Computed values

r2SCAN predicts that Ru2 Sc1 Si2 in I4/mmm, #139 has an ε′(633 nm) of 5.1 and an imaginary part of the relative permittivity at 633 nm of 15.